Calculated properties

Ca2Bi2TiTa2O12 (#7)
functional: r²SCAN with the gap of HSE06, with independent particles
film's extinction coefficient k at 365 nm: 0.00
film's refractive index n at 365 nm: 2.44

BiAsSe3 (#62)
functional: r²SCAN+rVV10 with the gap of HSE06, with independent particles
film's extinction coefficient k at 365 nm: 3.26
film's refractive index n at 365 nm: 4.08